Computed values

We ran PET-MAD-S 1.6 (machine-learned potential) on orthorhombic B3PAs2 (Imm2, no. 44) (+2.4% biaxial strain parallel to (100), zero out-of-plane strain) and found that its strain energy is 16.59 meV/atom and its mean biaxial stress (tension positive) is 8.096 GPa.
We ran DFT (PBE) on Co3NiFe4 (Im-3m) and found that its atomic volume is 11.5 Å³/atom.